Calculated properties

Compound; Theory; Remark; log10 of the desorption rate constant in s⁻¹ at 200 °C; log10 of the desorption rate constant in s⁻¹ at 300 °C; log10 of the desorption rate constant in s⁻¹ at 400 °C
SiH3N(CH3)2 on Mo(110); detailed balance with unit sticking on r2SCAN+rVV10//rev-vdW-DF2; "the same calculation in rev-vdW-DF2 missed its lab check on binding energies; some starts fell apart, so it may be short-lived"; -16.5; -10.3; -6.0